{"compound": "a C vacancy near the interface of SiO2 on 4H-SiC(1-100)", "system": "1.2 Å into the 4H-SiC from interface 2, at a site bonded to 4 Si", "method": "HSE06", "remark": "one site in one model; shallow levels aren't counted; the carrier is trapped on other atoms nearby; involves a charge that breaks a bond of the interface's own", "trap charge state in equilibrium with E_F at E_v of 4H-SiC [e]": 2, "q(E_F = E_C), 4H-SiC [e]": -2}
{"compound": "HI adsorbed on Ir(111) precovered with 2.9 CH2CHCH2 per nm²", "system": "1.03 nm² cell", "method": "RPBE//rev-vdW-DF2", "remark": "the same calculation in rev-vdW-DF2 missed its lab check on clean surfaces; an adsorbed state may be short-lived", "energy of adsorption (negative = exothermic) [eV]": 0.00, "change in adsorption energy relative to the clean surface (positive = weaker binding) [eV]": 0.09}